Compound & Symmetry & System & Method & Volume [Å³ per atom] \\
\hline
Sc3NiGa3Ge2 & P-62m & - & HSE12s & 16.8 \\
WGa$_{12}$ & Im$\bar{3}$ & - & AM05 & 16.4 \\
CaPd$_2$SiP & I4mm & ε_[100] = +1%, uniaxial & PET-OMat-S (machine-learned potential) & 17.4 \\
HfPdNiGa & F$\bar{4}$3m & - & HSE06 & 15.1 \\